rev-vdW-DF2 run on reaction Mo(CH2CHCH2)Cp(CO)2* → Mo(cyclo[CCHCHCHCH])(CH2CHCH2)(CO)2* + H* on Mo(110) precovered with 11.4 O per nm², A = 1.75 nm² (remark: this method missed its lab check on clean surfaces' barriers; the layer rearranges into a higher form than its reference, and a lower one may exist; the layer has a lower arrangement that the search missed) finished: forward activation barrier from the adsorbed reactant = 1.88 eV
optB88-vdW on rev-vdW-DF2 geometries run on pristine Cu(100), ordered monolayer of the alcohol C4H10O (R-OH → RO* + ½ H2, R = butyl), 5.26 molecules per square nanometre, with 2 in the computational cell (remark: not checked against measurements; noisy by about 0.05 eV) finished: work function of the bare surface = 4.83 eV
rev-vdW-DF2 run on dissociation of adsorbed CH₃CH₂I into C₂H₅* and I* on Ru(0001) bearing 1.3 2,4-dimethylpentadienyl per nm², 1.59 nm² cell, dmpd: 2,4-dimethylpentadienyl (remark: not checked against measurements) finished: ΔrE for separately adsorbed species = -1.55 eV
r2SCAN+rVV10 run on single Ga atom on Te-deficient freestanding monolayer 1H-MoTe₂, one Te atom removed from the top surface, saddle-point geometry for through-sheet diffusion finished: energy required to deform the sheet = 2.79 eV
HSE06 ΔSCF on r2SCAN geometries run on zinc-blende GaAs (F-43m), Mg on Ga's site next to a vacancy of As, charge 0, atom: Mg with 3 As at 2.60 to 2.64 Å and 1 Ga at 3.15 Å, part of the defect (remark: such values missed their lab check, which had only other elements; one k-point can split like atoms by about 0.3 eV; the frozen core may make Mg's shifts 10 to 20% too large) finished: Mg 2p binding energy minus that of magnesium substituting for gallium in charge state -1 = 1.09 eV
DD-PBE0 on HSE06 geometries run on baddeleyite (O₂Zr), (Ti(Zr)–V(O)) defect complex, charge +1, spin 1/2, on the O site with 3 Zr at a mean 2.09 Å, about C1 symmetry, nucleus: Ti with 6 O at 1.95 to 2.33 Å, part of the defect and with the most spin (remark: transition-metal guests' couplings missed their lab check; the orbital term is left out, and may be large) finished: ⁴⁷Ti anisotropic hyperfine coupling b (A∥ = a + 2b) = 15.9 MHz
DFT-HSE06 run on C (Fd3̄m, No. 227), (Sn(C)–Hᵢ) defect complex, total magnetic moment 1 μB for q = 0 and 0 μB for q = -1 (remark: the pair isn't bound at some charges; such values missed their lab check) finished: reorganisation energy λ for q = 0, starting at the q = -1 equilibrium geometry = 0.30 eV, S (q = 0, from the q = -1 geometry) = 5.4, ħΩ (charge 0, 0/-1 configuration coordinate) = 55 meV, reorganisation energy λ for q = -1, starting at the q = 0 equilibrium geometry = 0.34 eV, S (q = -1, from the q = 0 geometry) = 5.4, ħΩ (charge -1, 0/-1 configuration coordinate) = 64 meV
RPBE on r2SCAN geometries run on Al₃Ni₂ (P3̄m1, No. 164), Ag(Al) center, most favorable crystallographically distinct site, rich conditions limited only by the pure elements or spontaneous vacancies, no other intermetallics or compounds included (remark: not checked against measurements) finished: solution energy of Ag under Ni-rich conditions, relative to bulk Ag = 0.62 eV, solution energy of Ag under Al-rich conditions, relative to bulk Ag = 1.61 eV
r2SCAN + harmonic transition-state theory run on one oxygen atom introduced into the amorphous W₂C structure, average over structural realizations, tunnelling omitted (remark: not checked against measurements; an unconverged hop may be higher; a most stable site has a host atom moved to another place, and a lower one may have been missed; for H in metallic glasses such barriers are mostly above the measured ones; a learned potential made the glass; may be off by several orders of magnitude) finished: decimal logarithm of diffusivity D in m²·s⁻¹ at T = 25 °C = -53.6, decimal logarithm of diffusivity D in m²·s⁻¹ at T = 100 °C = -44.2, decimal logarithm of diffusivity D in m²·s⁻¹ at T = 400 °C = -27.4
r2SCAN ΔSCF on r2SCAN+rVV10 geometries run on bare Si₀.₅Ge₀.₅(100) slab with surface dimers buckled in a p(2 × 2) pattern, Si atom (in Cl5Si2; bonded to 2 Cl and Si, and to Ge of the surface) of reacted Si2Cl6 (split into Cl5Si2 (on Ge) and Cl (on Si)), at a coverage of 0.82/nm² (remark: its lab check passed, but had no case like this; one random arrangement of the alloy; other products may be lower) finished: EB(Si 2p3/2) (adsorbate-free surface E_vac = 0, calibrated to one experimental line) = 106.68 eV, EB(Si 2p3/2) − EB(substrate Si 2p3/2) = 2.47 eV, initial-state contribution to the Si 2p3/2 core-level shift relative to the substrate peak = 1.75 eV, final-state term of ΔEB(Si 2p3/2) relative to the substrate peak = 0.72 eV
ωB97M-V/SMD//B3LYP-D4 run on the aqueous cleavage of the Si-O bond of Si(OH)2-O in the ring Si(OH)2O(SiH2O)3 (a cluster model of SiO2) by water (helped by NH3), 3 further explicit waters, etchant at 1 mol/L, associative path (remark: this method missed its lab check) finished: Gibbs free energy of the reactant complex relative to the separated reactants at 25 °C = 14.1 kJ/mol, Gibbs free energy difference ΔG at 25 °C of transition state 1 (Si-O formation accompanied by H transfer) with respect to the sum of the isolated reactants = 51.2 kJ/mol, Gibbs free energy of the intermediate (adduct) relative to the separated reactants at 25 °C = 39.4 kJ/mol, G(TS2) − G(separated reactants) for the Si–O bond-breaking step at 25 °C = 62.6 kJ/mol, Gibbs energy ΔG of the post-reactive complex relative to the reactants at infinite separation (25 °C) = 14.8 kJ/mol
LAK on r2SCAN geometries run on amorphous oxide of Ga and Zn in the atomic ratio 1:1, Ga atom (bonded to 4 O at 1.81 to 1.90 Å) (the higher in coupling of 2 such), melt-quench model no. 4, without defects (remark: such values missed their lab check; a learned potential made the glass) finished: ⁷¹Ga NMR quadrupolar coupling parameter C_Q = 19.0 MHz